Computed values

Formula & Space group & Theory & Formation energy from the elements [eV per atom] \\
\hline
Ga1 Sb1 Se1 & Pbam, orthorhombic & r²SCAN+D4 & -0.44 \\